tetragonal InGaSb2(001) [zincblende (100)] on cuprite Cu2O(110)
functional: r2SCAN+rVV10
shortest distance across the interface: 2.21 angstrom

face-centered cubic Au(111) on tetragonal BaSrTi2O6(100) [perovskite (110)], coincidence cell 3
functional: r2SCAN+rVV10
shortest distance across the interface: 2.32 angstrom
interface dipole: 1.15 eV